Calculated properties

compound & system & method & remark & ¹¹⁵In NQCC (C_Q) [MHz] \\
\hline
a-InGaZnO$_{4}$ model prepared by cooling at 3 K/ps & In atom (bonded to 6 O at 2.12 to 2.49 Å), defect-free quenched configuration #1 & HSE06 on r2SCAN geometries & such values missed their lab check, which had only other elements; a learned potential made the glass & -203 \\